Computed values

Compound	Case	Functional	Remark	Result
transfer of CH2 from adsorbed W(CH2) to the W(110) surface, leaving a W adatom	-	rev-vdW-DF2	this method puts whole depositions too far uphill	energy change of the surface reaction, each species adsorbed on its own -0.39 eV
amorphous InGaZnO_x (In/Ga/Zn molar ratio 2/1/2)	O atom (bonded to 1 In and 2 Zn; 3.13 Å from the defect) at interstitial H (charge +1; as a hydroxyl; nearest metals In at 2.5 Å, Zn at 2.7 Å, In at 2.8 Å, Ga at 2.9 Å and In at 3.1 Å)	DFT-r2SCAN	such values missed their lab check; a learned potential made the glass	¹⁷O quadrupole coupling constant (C_Q) 4.18 MHz; asymmetry parameter η of the electric field gradient tensor 0.48
cubic GaSb	Sn_Ga defect, charge +1, no free-carrier scattering, 1e20 defects/cm³	r2SCAN + T-matrix and Boltzmann transport	this method missed its lab check on dopants that give free carriers; the defect's scattering is probably a little low	reduction in lattice thermal conductivity at 300 K 20 %; 1/κ_defective − 1/κ_pristine at 300 K 6.9 m K/kW
(10-11)-oriented, nitrogen-terminated epsilon-phase TaN with an atomic fluorine overlayer	1.12 nm² cell	r2SCAN+rVV10//rev-vdW-DF2	not checked against measurements; the surface itself rearranges; at best metastable in rev-vdW-DF2; may be far too high, as forms that rebuild the surface were set aside	average formation energy per adsorbed species at 19.7 per square nanometre, relative to F2 in the gas phase -3.63 eV